{"compound": "decomposition of adsorbed CH2CO to adsorbed CH2 and adsorbed CO on the Ru(0001) surface", "method": "optB88-vdW//rev-vdW-DF2", "remark": "not checked against measurements", "reaction energy for separately adsorbed reactants and products [eV]": -0.63}
{"compound": "BH2F(ads) → BH2(ads) + F(ads) on the Mo(110) surface", "method": "rev-vdW-DF2", "remark": "not checked against measurements", "reaction energy for separately adsorbed reactants and products [eV]": -0.27}